With r2SCAN, we obtain for BiCs₂F₆Li (Fm3̄m) a compression modulus of 38 GPa. Calculations on NiAsO3 (P1) with spin-polarised G₀W₀@HSE06 yield a HSE06+G0W0 offset of the lowest empty d level above the conduction band minimum of 0.00 eV.